Calculated properties

[G0W0@ωB97X-D3(BJ)//ωB97X-D3(BJ)] gaseous SiCpF3, name: (cyclopentadienyl)trifluorosilane: binding energy of occupied level 7 (counted from the highest, with levels of like energy grouped) = 15.5 eV, binding energy of occupied level 8 (counted from the highest, with levels of like energy grouped) = 15.9 eV, binding energy of occupied level 9 (counted from the highest, with levels of like energy grouped) = 15.9 eV, binding energy of occupied level 10 (counted from the highest, with levels of like energy grouped) = 16.7 eV, binding energy of occupied level 11 (counted from the highest, with levels of like energy grouped) = 17.2 eV, binding energy of occupied level 12 (counted from the highest, with levels of like energy grouped) = 17.9 eV
[r2SCAN ΔSCF on r2SCAN+rVV10 geometries] a-Ta2O5 with OH coverage of 4.7 nm⁻², Al atom (in AlCl; bonded to Cl, and to 3 O of the surface) of the adsorbed product of the step O-H* + O-AlMeCl* → (O)2AlCl* + CH4 (earlier: AlMe2Cl monomer binds at O-H and loses Me as CH4), θ = 0.79 nm⁻² (remark: its lab check passed, but had no case like this; one small patch, and a learned potential made the glass; the surface is metastable, as it has a lower form; its calibration, in a metal, may not carry over; the product may have lower forms): core-level Al 2p3/2 binding energy (from the vacuum level of the adsorbate-free surface, calibrated to one measured line) = 79.26 eV
[ωB97X-D3(BJ)] gaseous Y(NH2)(OEt)2⁺, doublet, cation of: amidodiethoxoyttrium: Y-N distance = 2.469 Å, Y-O distance (center to ligand) = 1.962 Å, smallest N-Y-O angle = 101 degrees, largest N-Y-O angle = 102 degrees, O-Y-O angle = 118 degrees
[r2SCAN] Al on Si's site with added H near the interface of nitrided SiO2 on the polar faces of 4H-SiC, 4H-SiC (0001) Si-face/SiO2 after nitridation, interface 1, 0.5 Å into the 4H-SiC (remark: one site in one model; not checked against measurements): binding energy (positive if bound) relative to interstitial H 4.9 Å into the 4H-SiC (Fermi level at the CBM of 4H-SiC) = 2.15 eV
[transition-state theory on r2SCAN+rVV10] single Ta adatom at a close-packed step of Pt(100) (remark: this method missed its lab check on barriers; the adatom is metastable, as it's lower once it enters or rearranges the surface; the program warned about an electronic state; the prefactor is assumed, and may be tenfold off): rate per path of descending the step by exchange (25 °C) = 2.8e+09 s⁻¹, rate per path of descending the step by exchange (100 °C) = 1.1e+10 s⁻¹, rate per path of descending the step by exchange (250 °C) = 5.4e+10 s⁻¹, rate per path of descending the step by exchange (400 °C) = 1.3e+11 s⁻¹
[r2SCAN + Landauer transport] N at the symmetric Σ9 (114)[1-10] tilt GB in W (bcc), at interstitial sites, 2.35 atoms nm⁻² of solute (remark: this method missed its lab check on pure metals' clean boundaries; the functionals differ widely on the added resistance; may not be converged): specific resistance added to the clean boundary's = 0.14 fΩ m², specific resistance = 1.47 fΩ m², mean electron reflection probability = 56.1 %, Landauer conductance per area = 0.3822 ×10¹⁵ S/m²
[LAK on r2SCAN geometries] non-crystalline In–Ga–Zn oxide with [In]:[Ga]:[Zn] = 5:1:3, In atom (bonded to 5 O; 3.79 Å from the defect) at an O vacancy holding one H (charge -1; as H on metal; the missing O was bonded to 4 In; nearest metals In at 1.7 Å, In at 1.8 Å, In at 2.2 Å, In at 2.4 Å and Zn at 3.2 Å) (remark: such values missed their lab check, which had only other elements; a learned potential made the glass; it may ionize in a larger cell; metals trap two of the electrons, and in HSE06 such forms are almost never as stable as charge +1): quadrupole coupling C_Q of ¹¹⁵In = 114 MHz
[PBEsol ΔSCF on r2SCAN+rVV10 geometries] Ge(100)-(2×1), with one SH and one H on each dimer, and every SH on the same side of the row, In atom (in C2H6In; bonded to 2 C, and to 2 S of the surface) of the adsorbed product of the step S-H* + InMe3 → S-InMe2* + CH4, coverage 0.78 per nm² (remark: its lab check passed, but had no case like this; its calibration, in a metal, may not carry over; the product may have lower forms): core-level In 3d5/2 binding energy (from the vacuum level of the adsorbate-free surface, calibrated to one measured line) = 449.24 eV
[r2SCAN+rVV10] Ta(NtBu)(NEt2)3 adsorbed on fluorinated rutile TiO2(110), with 5.2 terminal F and 5.2 bridging F per nm², intact molecule, surface coverage 0.65 nm^-2 (remark: the gap nearly closes, so it's sensitive to the cell and method; the surface is metastable, as it has a lower form): deformation energy of the surface = 0.63 eV, deformation energy of the adsorbate = 1.38 eV, interaction energy of the deformed adsorbate and surface = -4.02 eV, nonlocal dispersion term of the adsorption energy = -1.04 eV
[r2SCAN] non-crystalline In–Ga–Zn oxide with [In]:[Ga]:[Zn] = 1:3:6, O atom (neighbours Ga at 1.95 Å (which has 4 O), Zn at 2.02 Å (5 O), Zn at 2.11 Å (4 O), Zn at 2.24 Å (4 O); 1.94 Å from the defect) at an O vacancy holding one H (charge 0; as H on metal; the missing O was bonded to 1 Ga and 3 Zn; nearest metals Zn at 1.5 Å, Ga at 2.0 Å, Zn at 2.5 Å, Ga at 3.1 Å and Zn at 3.1 Å) (remark: not checked against measurements; a learned potential made the glass; this form is never the stable one in HSE06): isotropic ¹⁷O hyperfine coupling = -71.0 MHz, principal ¹⁷O hyperfine value (smallest in size) = -47.0 MHz, principal ¹⁷O hyperfine value (middle in size) = -48.0 MHz, principal ¹⁷O hyperfine value (largest in size) = -119 MHz
[HSE06 ΔSCF] amorphous Hf0.5Zr0.5O2 on amorphous SiO2, Si atom (bonded to 4 O at 1.58 to 1.70 Å; 2.3 Å from the defect's centre; 0.9 Å into the amorphous SiO2 from the interface) at interstitial H (charge +1; 1.7 Å into the amorphous SiO2 from the interface) in a stack (remark: atoms' shifts narrowly missed their lab check; one small model of the interface; the frozen core made Si's shifts 12% too large in test molecules): core-level Si 2p binding-energy shift (relative to the same atom without the defect) = 1.08 eV
[r2SCAN+rVV10] alpha-MoO3 (space group Pnma), Br on O's site, on the 4c site with 1 Mo neighbours at a mean 1.67 Å: distance from the Br atom to its nearest neighbour, Mo (charge +1) = 2.30 Å, displacement of the Br atom from the lattice site (charge +1) = 0.25 Å, distance from the Br atom to its nearest neighbour, Mo (charge 0) = 2.32 Å, displacement of the Br atom from the lattice site (charge 0) = 0.22 Å
[RPBE on rescaled r2SCAN geometries] Cu2Al3 (space group P-3m1), free-standing 0.43 nm thick (10-10) film, 4 atomic layers, both faces Al-terminated, 300 K, current along [0001] (remark: not checked against measurements): ballistic conductance per width = 4.36 G₀/nm, ballistic conductance per cross-sectional area = 0.779 ×10¹⁵ S/m², ratio to the bulk's ballistic conductance per area = 1.27, ratio to the bulk's conductivity (at the same constant relaxation time) = 1.33
[HISS] O vacancy with 2 La in place of 2 Hf beside it near the interface of orthorhombic HfO2(100) on amorphous SiO2, within orthorhombic-phase HfO2 at a distance of 0.3 Å from interface 1 (remark: one site in one model; shallow levels aren't counted): stable charge with the Fermi level at the VBM of orthorhombic HfO2 = 2 e, stable charge with the Fermi level at the CBM of orthorhombic HfO2 = -2 e
[ωB97M-V/C-PCM//B3LYP-D4] NH3-promoted aqueous hydrolysis of the Si-Si bond of Si(SiH3)3-SiH3 (Si cluster model), extra explicit waters: 3, etchant: 1 M, mechanism: associative (remark: this method missed its lab check; the change with temperature is unreliable): log10 of the Eyring rate per bond in s⁻¹ (80 °C, 1 mol/L of etchant) = -5.3
[B3LYP-D4/C-PCM with no outer waters] aqueous [AsO(C2H3O2)2(OH)2]⁻, trigonal bipyramidal, singlet, ligand bound by 2 carboxyl O; ligand, in any protonation state: acetate: O-H bond length of the most positive H = 1.007 Å, zero-point energy = 349.6 kJ/mol, coordination number of As = 5
[r2SCAN] tetragonal (P42/nmc) Hf0.75Zr0.25O2 with Ca on 6.25% of the cation sites and compensating vacancies on 3.12% of the O sites, stress-free, one quasi-random Hf23Zr7Ca2O62 cell (remark: the same calculation in r2SCAN+rVV10 missed its lab check; the tetragonal cell is distorted, and is tetragonal only on average): energy relative to the polar Pca21 phase = -11.7 meV per formula unit
[PBEsol ΔSCF on r2SCAN+rVV10 geometries] uncovered (111) face of rhodium, Cl atom (in Cl2Si; bonded to Si, and to Rh of the surface) of reacted SiHCl3 (split into Cl2Si (on Rh), H (on Rh) and Cl (on Rh)), θ = 1.01 nm⁻² (remark: its lab check passed, but had no case like this; other products may be lower): core-level Cl 2p3/2 binding energy (from the Fermi level, calibrated to one measured line) = 198.80 eV
[HISS] Cl-decorated •Ge≡Ge_3 center in the near-interface region of a SiO2/Ge(001) stack, in the germanium, 1.0 Å away from interface 2 (remark: one site in one model; the site was built around H, so may be tight; a lower structure may be missing; not checked against measurements): binding energy (positive if bound) relative to a free Cl atom (charge 0 before and after) = 3.15 eV, binding energy (positive if bound) relative to a free Cl atom (Fermi level at the VBM of Ge) = 3.15 eV, binding energy (positive if bound) relative to a free Cl atom (Fermi level at mid-gap of Ge) = 2.89 eV, binding energy (positive if bound) relative to a free Cl atom (Fermi level at the CBM of Ge) = 2.42 eV
[HSE06] hexagonal lanthanum sesquioxide (space group P-3m1), Hf_La-F_O associate, most stable configuration of each charge state (remark: not checked against measurements): transition level above valence band (+2/+1) = 4.69 eV, pressure coefficient of the transition level's height above the valence band (+2/+1) = 23 meV/GPa, pressure coefficient of the transition level's depth below the conduction band (+2/+1) = -18 meV/GPa
[r2SCAN] amorphous In-Ga oxide (In:Ga = 1:2), In atom (bonded to 4 O; to 5 O without the defect; 2.69 Å from the defect) at an O vacancy (charge 0; the missing O was bonded to 2 In and 1 Ga; nearest metals In at 1.6 Å, Ga at 1.8 Å, In at 2.7 Å, Ga at 3.0 Å and Ga at 3.3 Å) (remark: such values missed their lab check, which had only other elements; a learned potential made the glass): quadrupole coupling C_Q of ¹¹⁵In = 283 MHz, field-gradient asymmetry η = 0.76
[HSE06] interstitial H near the interface of HfO2 on Ge(001), 0.5 Å into the Ge from interface 2, the lower (001) face of Ge against HfO2, bonded to 1 O at charge +1, bonded to 1 O at charge -1 (remark: one site in one model; its depth differs with its charge): net spin moment (charge state +1) = 0.00 μB, length of the H atom's shortest bond, to O (charge state +1) = 0.958 Å, intrinsic atomic orbital (IAO) charge of the H atom (charge state +1) = 0.38 e
[r2SCAN] non-crystalline In-Zn oxide of metal composition In:Zn = 2:1, O atom (bonded to 3 In and 1 Zn; 2.91 Å from the defect) at interstitial H (charge -1; as H on metal; nearest metals In at 1.9 Å, In at 2.0 Å, Zn at 2.9 Å, In at 3.1 Å and In at 3.1 Å) (remark: not checked against measurements; a learned potential made the glass; usually not the lowest form at this charge; without the cell's charged background, about 0.2 eV higher per unit of positive charge; with the core hole its sign may differ): initial-state O 1s binding-energy shift (relative to its element's mean in the defect-free film) = -0.17 eV, initial-state O 1s binding-energy shift (relative to the same atom without the defect) = -0.08 eV
[r2SCAN] AlSb (aluminium antimonide) (space group F-43m), C_Sb substitutional defect at a 30° Shockley partial with Al core, Burgers vector 1/6⟨112⟩, line along ⟨110⟩, glide plane (111), core structure: glide set, with its core atoms paired along the line, one defect per 17.5 Å of line (remark: not checked against measurements; includes the potential of a charged line, which depends on the cell): transition level above the bulk valence band (+1/-1, at the core) = 0.50 eV
[PBE0-D3(BJ)//ωB97X-D3(BJ)] product complex for the gas-phase ligand-exchange reaction W(CH3)2F4 + Al(CH3)3 → W(CH3)3F3 + Al(CH3)2F, 2S+1 = 1 (remark: not checked against measurements): enthalpy at 298 K relative to the separated reactants = -157.2 kJ/mol
[LC-ωPBE + transition-state theory with a kT/h prefactor] Ga dangling bond with two As and one O back-bond near the Al2O3/cation-terminated In0.5Ga0.5As(001) interface, 0.5 Å into the In0.5Ga0.5As from interface 2, the lower cation-terminated (001) face of In0.5Ga0.5As against Al2O3, total charge 0, reaction: Ga• + H2S → Ga-SH + H (remark: one path at one site in one model; the dangling bond's spin starts on another atom; the released atom ends up bonded, not free; not checked against measurements): log10 of the zero-point-corrected forward rate per second (at 125 °C) = 2.6, log10 of the zero-point-corrected forward rate per second (at 400 °C) = 7.0
[LDA] Pca2₁ Hf0.25Zr0.75O2 with 3.12% Ca on cation sites, compensated by vacancies on 1.56% of O sites, unstressed, one Zr24Hf7CaO63 SQS, uniform polarization inversion, SA-type oxygen displacement across the cation planes, Pbcm structure on the path (remark: not checked against measurements): switching barrier = 139.8 meV per formula unit, energy of the reversed state relative to the start, with the dopants left in place = 0.1 meV per formula unit, spontaneous polarization (half the charge switched along c) = 65.5 μC/cm²
[r2SCAN+rVV10] layered hexagonal GaN alloyed with Li and Ti (12.5% and 25% of the cation sublattice, respectively), flat layers imposed, zero stress, one Ga30Ti12Li6N48 special quasirandom structure (SQS): effective coordination number of N = 4.1, mean bond length of N = 1.981 Å
[RPBE//rev-vdW-DF2] NH2NH on Mo(321) with 3.0 preadsorbed (CH3)3CN per nm², slab cell with a surface area of 1.67 nm² (remark: the same calculation in rev-vdW-DF2 missed its lab check on clean surfaces; the layer rearranges into a lower form than its reference; the search may have missed a lower arrangement of the layer; the clean surface's cell may differ in width): change in adsorption energy from the clean surface (positive if weaker) = 0.76 eV
[DD-PBE0] oxygen interstitial (O_i) in a-In-Ga-Zn-O with In:Ga:Zn = 3:1:2, per-site values, averaged (remark: a learned potential made the glass; not checked against measurements; it may sooner change its charge at some sites; a lower hop is often missed; the sites that gave a value needn't be typical): lowest single-hop barrier (charge -2, the spare oxide ion moves on) = 0.64 eV
[HSE06 + one-dimensional multiphonon theory] C (space group Fd-3m), Ge on C's site next to interstitial H, net spin 1 μB at charge 0 and 0 μB at charge -1, in a metastable form at charge 0 (remark: the pair isn't bound at some charges; other routes probably dominate; such values missed their lab check badly, and real capture can be far faster): direct multiphonon capture cross-section at 300 K (electron capture at charge 0) = 3.7e-24 cm², direct multiphonon capture cross-section at 150 K (electron capture at charge 0) = 2.4e-24 cm², direct multiphonon capture cross-section at 450 K (electron capture at charge 0) = 1.2e-23 cm², direct multiphonon capture coefficient at 300 K (electron capture at charge 0) = 6.2e-17 cm³/s, activation energy of the capture cross-section near 300 K (electron capture at charge 0) = 0.05 eV
[DD-PBE0 on HSE06 geometries] AlN (aluminium nitride), Li_Al-Ge_Al associate, charge 0, spin 1/2, about Cs symmetry, nucleus: Al with 4 N at 1.89 to 1.90 Å, 2.82 Å from the atom with the most spin: quadrupole coupling eQVzz/h of ²⁷Al = 1.71 MHz, net spin on the atom (in its Voronoi cell) = -0.003 electrons